Relaxed structures from a DFT study of CoCp(CO)2 adsorbed on aminated monoclinic HfO2(001), with 3.8 bridging NH2 and 3.8 bridging OH per nm²

They can include metastable forms and reference structures, such as a clean host or a free molecule. Learned potentials proposed many of the starting structures, and made any amorphous part.

A slab (C7CoH29Hf32N8O66), relaxed in r2SCAN+rVV10 with the first 40 atoms held:
143
Lattice="10.179 0 0 0 10.3684 0 0 0 33" pbc="T T F"
H 4.284 1.05 5.001
H 9.373 1.047 5
H 4.287 6.232 5
H 9.374 6.232 5.001
H 3.098 2.048 5.49
H 8.188 2.046 5.488
H 3.101 7.231 5.486
H 8.187 7.23 5.488
N 3.767 1.36 5.815
N 8.857 1.359 5.814
N 3.769 6.543 5.813
N 8.856 6.543 5.814
O 4.429 3.962 6.258
O 9.518 3.962 6.258
O 4.428 9.146 6.258
O 9.518 9.146 6.258
H 0.518 0.019 6.366
H 5.608 0.019 6.365
H 0.519 5.203 6.365
H 5.607 5.203 6.369
O 1.145 0.739 6.639
O 6.234 0.739 6.64
O 1.146 5.925 6.638
O 6.234 5.923 6.642
Hf 2.993 4.974 7.156
Hf 8.082 4.974 7.157
Hf 2.992 10.159 7.157
Hf 8.082 10.158 7.157
Hf 5.071 2.413 7.383
Hf 10.161 2.412 7.382
Hf 5.071 7.597 7.383
Hf 10.16 7.596 7.383
O 1.775 3.385 7.637
O 6.864 3.384 7.637
O 1.775 8.568 7.637
O 6.864 8.569 7.637
O 3.574 1.24 8.471
O 8.664 1.239 8.471
O 3.574 6.424 8.47
O 8.663 6.423 8.471
O 4.037 3.897 8.776
O 9.13 3.897 8.773
O 4.038 9.082 8.774
O 9.128 9.081 8.774
O 0.782 1.69 9.328
O 5.872 1.69 9.329
O 0.783 6.873 9.328
O 5.87 6.876 9.329
Hf 2.462 2.777 9.659
Hf 7.555 2.776 9.656
Hf 2.464 7.96 9.657
Hf 7.553 7.96 9.656
Hf 4.697 0.224 10.111
Hf 9.787 0.223 10.11
Hf 4.697 5.408 10.11
Hf 9.791 5.405 10.111
O 1.323 4.3 10.374
O 6.411 4.303 10.362
O 1.319 9.483 10.369
O 6.408 9.483 10.369
O 3.126 1.335 11.049
O 8.217 1.333 11.048
O 3.126 6.517 11.049
O 8.22 6.516 11.045
O 3.625 3.841 11.338
O 8.718 3.837 11.325
O 3.623 9.023 11.329
O 8.711 9.024 11.331
O 0.341 0.87 12.013
O 5.425 0.867 12.016
O 0.341 6.051 12.019
O 5.43 6.052 12.012
Hf 7.146 4.947 12.262
Hf 2.063 4.952 12.279
Hf 2.057 10.134 12.268
Hf 7.143 10.133 12.268
Hf 4.284 2.403 12.725
Hf 9.381 2.402 12.718
Hf 4.288 7.584 12.721
Hf 9.373 7.584 12.718
O 0.901 3.462 13.035
O 5.99 3.45 13.015
O 0.887 8.655 13.032
O 5.981 8.652 13.035
O 2.705 1.279 13.616
O 7.803 1.274 13.614
O 2.713 6.466 13.619
O 7.79 6.461 13.607
O 8.281 3.941 13.883
O 3.196 3.953 13.924
O 3.184 9.126 13.896
O 8.274 9.124 13.904
O 4.959 7.006 14.746
O 10.036 7.008 14.744
O 4.966 1.806 14.751
O 10.05 1.814 14.758
Hf 6.775 2.747 14.962
Hf 1.679 2.761 14.987
Hf 1.666 7.942 14.979
Hf 6.767 7.935 14.987
Hf 3.749 0.206 15.226
Hf 8.839 0.207 15.231
Hf 8.84 5.394 15.216
Hf 3.749 5.421 15.266
O 5.624 4.427 15.645
O 0.52 4.449 15.684
O 0.52 9.64 15.699
O 5.611 9.629 15.698
H 6.241 5.141 15.954
H 1.142 5.181 15.963
H 6.235 10.35 15.983
H 1.145 10.358 15.987
O 2.321 1.225 16.146
O 7.396 1.216 16.15
O 2.246 6.394 16.123
O 7.402 6.396 16.135
N 8.086 3.804 16.525
N 2.977 3.818 16.571
N 2.979 8.993 16.552
N 8.072 8.997 16.564
H 8.765 3.118 16.832
H 3.641 3.115 16.872
H 3.643 8.3 16.876
H 8.733 8.302 16.891
H 7.559 4.089 17.346
H 2.453 4.114 17.386
H 2.449 9.287 17.364
H 7.543 9.295 17.376
O 4.675 6.281 17.71
H 6.463 2.086 18.312
C 5.319 5.646 18.432
C 6.277 2.614 19.238
H 4.074 2.992 19.216
C 7.598 5.805 19.349
O 8.482 6.533 19.269
Co 6.283 4.7 19.468
C 5.024 3.098 19.719
H 8.317 2.845 20.091
C 7.255 3.013 20.176
C 5.222 3.733 20.991
C 6.601 3.696 21.266
H 4.458 4.192 21.597
H 7.094 4.122 22.126
